First-principles data

As in place of one Ti atom 1.3 Å below the Si-terminated C49-TiSi2(021) surface (axes a < c < b, As relaxes off the site) was studied in rev-vdW-DF2 (remark: the real surface would probably be partly covered by its own adatoms; metastable, as the impurity lies lower away from the site), where its signed vertical distance of As above the clean slab's top atoms equals 0.60 Å, its As displacement from the ideal lattice site equals 1.93 Å, its shortest As–Si distance equals 2.41 Å, its Bader charge of the arsenic atom equals -0.41 e and its maximum host-atom displacement equals 0.24 Å.